According to r2SCAN meta-GGA, (V_N + H) near the interface of polar-oriented GaN with overlying Si3N4 (1.5 Å into the amorphous Si3N4 from interface 1, the Ga face, (0001), of GaN against Si3N4) (remark: one site in one model; the defect moves or rebonds away from this site; the passivant doesn't stay bonded at the defect; not checked against measurements) has an E_pass (vs. H2 molecules, E_F at GaN midgap, exothermic if negative) of -0.82 eV.
At the r2SCAN meta-GGA level, a Si dangling bond (backed by three Si) with added H near the interface of HfO2/SiO2 on Si(001) (0.7 Å into the Si from interface 4, the lower (001) face of Si against SiO2) (remark: one site in one model; a lower structure may be missing; the same calculation in HSE06 missed its lab check) shows an energy change on passivation, with atoms exchanged with H2 molecules and the Fermi level at the centre of the silicon band gap (negative if energy is released) of -0.99 eV.
According to HISS, a regular Ge-Ge bond with added 2 H near the interface of nitrided GeO2 on Ge(001) (1.1 Å into the Ge from interface 2) (remark: one site in one model; not checked against measurements) has an energy change on passivation, with atoms exchanged with H2 molecules and the Fermi level at the centre of the germanium band gap (negative if energy is released) of 0.60 eV.
According to HSE06 hybrid DFT, an N dangling bond (two Si back-bonds) carrying added H in the interface region of Si3N4 on polar Al0.25Ga0.75N (3.3 Å into the amorphous Si3N4 from interface 1, the metal face, (0001), of Al0.25Ga0.75N against Si3N4) (remark: one site in one model; the defect moves or rebonds away from this site; a lower structure may be missing; not checked against measurements) has an E_pass (vs. H2 molecules, E_F at Al0.25Ga0.75N midgap, exothermic if negative) of -1.57 eV.
At the HSE06 hybrid DFT level, a Si dangling bond (backed by two Si and one Ge) with added H near the interface of SiO2 on Si0.5Ge0.5(001) strained to Si (0.8 Å into the Si0.5Ge0.5 from interface 2) (remark: one site in one model; a lower structure may be missing; this method missed its lab check) shows an E_pass (vs. H2 molecules, E_F at Si0.5Ge0.5 midgap, exothermic if negative) of -1.11 eV.
At the r2SCAN meta-GGA level, an O vacancy with added H near the interface of orthorhombic Hf0.5Zr0.5O2(100) on amorphous SiO2 (5.9 Å into the orthorhombic Hf0.5Zr0.5O2 from interface 1) (remark: one site in one model; not checked against measurements) shows a reaction energy of passivation, atoms exchanged with H2 molecules (negative if exothermic), E_F at gap center of orthorhombic Hf0.5Zr0.5O2 of -0.82 eV.
According to r2SCAN meta-GGA, a Si dangling bond (backed by three Si) with added H near the interface of SiO2 on Si0.75Ge0.25(001) strained to Si (0.8 Å into the Si0.75Ge0.25 from interface 2) (remark: one site in one model; a lower structure may be missing; the same calculation in HSE06 missed its lab check) has an E_pass (vs. H2 molecules, E_F at Si0.75Ge0.25 midgap, exothermic if negative) of -1.04 eV.
According to r2SCAN meta-GGA, an O vacancy with added 2 H near the interface of amorphous Al2O3 on amorphous SiO2 (1.7 Å into the amorphous SiO2 from interface 1) (remark: one site in one model; not checked against measurements) has a reaction energy of passivation with H2 as the atomic reservoir, E_F at midgap of amorphous Al2O3 (negative if exothermic) of -0.57 eV.
At the HSE06 hybrid DFT level, V_O + H near the interface of a-SiO2 on a-InGaZnO4 (model 2) (0.5 Å into the amorphous InGaZnO4 from interface 2) (remark: one site in one model; the defect moves or rebonds away from this site; a lower structure may be missing; the passivant doesn't stay bonded at the defect; includes a wider rearrangement of the stack; not checked against measurements) shows a reaction energy of passivation with H2 as the atomic reservoir, E_F at midgap of amorphous InGaZnO4 (negative if exothermic) of -1.13 eV.
At the r2SCAN meta-GGA level, N on Si's site with added H near the interface of SiO2 on Si(001) (model 2) (0.8 Å into the amorphous SiO2 from interface 1) (remark: one site in one model; includes a wider rearrangement of the stack; its rebonding leaves an atom further out short of a bond; its depth differs with its charge; not checked against measurements) shows an energy change on passivation, with atoms exchanged with H2 molecules and the Fermi level at the centre of the silicon band gap (negative if energy is released) of -1.55 eV.
According to HSE06 hybrid DFT, carbon on the oxygen site with added hydrogen near the interface of a-Al2O3 on a-InGaZnO4 (3.5 Å into the amorphous InGaZnO4 from interface 2) (remark: one site in one model; includes a wider rearrangement of the stack; an unsure charge correction; the passivant doesn't stay bonded at the defect; not checked against measurements) has a reaction energy of passivation with H2 as the atomic reservoir, E_F at midgap of amorphous InGaZnO4 (negative if exothermic) of -1.30 eV.
At the HISS level, P on Si's site with added H near the interface of pseudomorphic Si0.5Ge0.5 on Si(001) (3.4 Å into the Si from interface 1) (remark: one site in one model; the passivant doesn't stay bonded at the defect; its depth differs with its charge; not checked against measurements) shows an E_pass (vs. H2 molecules, E_F at Si0.5Ge0.5 midgap, exothermic if negative) of 1.11 eV.
According to HISS, a V_O–H pair near the amorphous Al2O3/β-Ga2O3(-201) heterointerface (3.3 Å into the β-Ga2O3 from interface 1) (remark: one site in one model; the passivant doesn't stay bonded at the defect; not checked against measurements) has a passivation reaction energy (negative if exothermic) exchanging atoms with H2 molecules (Fermi level at mid-gap of β-Ga2O3) of -0.33 eV.
According to HSE06 hybrid DFT, the P vacancy-H complex in the near-interface region of Al2O3 on In-terminated (001) InP (2.0 Å into the InP from interface 1, the upper cation-terminated (001) face of InP against Al2O3) (remark: one site in one model; includes a wider rearrangement of the stack; the passivant doesn't stay bonded at the defect; its depth differs with its charge; not checked against measurements) has an E_pass (vs. H2 molecules, E_F at InP midgap, exothermic if negative) of 0.21 eV.
According to HSE06 hybrid DFT, N on C's site with added H near the interface of nitrided SiO2 on the polar faces of 4H-SiC (3.8 Å into the 4H-SiC from interface 1, the Si face, (0001), of 4H-SiC against nitrided SiO2) (remark: one site in one model; not checked against measurements) has a ΔE_r for passivation at E_F = (E_c + E_v)/2 of 4H-SiC (atoms exchanged with H2 molecules, negative = exothermic) of 1.77 eV.
At the HSE06 hybrid DFT level, nitrogen on the oxygen site with added hydrogen near the interface of a-HfO2 on a-In3GaZn2O8 (0.5 Å into the amorphous In3GaZn2O8 from interface 1) (remark: one site in one model; includes a wider rearrangement of the stack; the passivant doesn't stay bonded at the defect; not checked against measurements) shows a reaction energy of passivation with H2 as the atomic reservoir, E_F at midgap of amorphous In3GaZn2O8 (negative if exothermic) of -1.17 eV.
According to HSE06 hybrid DFT, an As vacancy complexed with 2 H near the Al2O3/Ga-terminated GaAs(001) heterointerface (1.7 Å into the GaAs from interface 1, the upper cation-terminated (001) face of GaAs against Al2O3) (remark: one site in one model; the defect moves or rebonds away from this site; includes a wider rearrangement of the stack; a lower state of another sort isn't counted; not checked against measurements) has an E_pass (vs. H2 molecules, E_F at GaAs midgap, exothermic if negative) of -1.10 eV.
According to HSE06 hybrid DFT, a complex of one nitrogen vacancy and 2 hydrogen atoms near the interface of Al2O3 on GaN(0001) (6.2 Å into the GaN from interface 2, the N face, (000-1), of GaN against Al2O3) (remark: one site in one model; not checked against measurements) has an E_pass (vs. H2 molecules, E_F at GaN midgap, exothermic if negative) of 0.35 eV.
According to HSE06 hybrid DFT, a V_O–2H complex near the a-SiO2/β-Ga2O3(-201) interface (1.0 Å into the β-Ga2O3 from interface 1) (remark: one site in one model; the passivant doesn't stay bonded at the defect; includes a wider rearrangement of the stack; not checked against measurements) has a passivation reaction energy (negative if exothermic) exchanging atoms with H2 molecules (Fermi level at mid-gap of β-Ga2O3) of -1.06 eV.
At the r2SCAN meta-GGA level, nitrogen on the oxygen site with added hydrogen near the interface of a-HfO2 on a-In2O3 (2.3 Å into the amorphous In2O3 from interface 1) (remark: one site in one model; includes a wider rearrangement of the stack; the passivant doesn't stay bonded at the defect; its depth differs with its charge; not checked against measurements) shows a reaction energy of passivation with H2 as the atomic reservoir, E_F at midgap of amorphous In2O3 (negative if exothermic) of -2.06 eV.
According to r2SCAN meta-GGA, S on As's site with added H near the interface of Al2O3 on As-terminated In0.5Ga0.5As(001) (4.0 Å into the In0.5Ga0.5As from interface 1, the upper As-terminated (001) face of In0.5Ga0.5As against Al2O3) (remark: one site in one model; not checked against measurements) has an E_pass (vs. H2 molecules, E_F at In0.5Ga0.5As midgap, exothermic if negative) of 0.50 eV.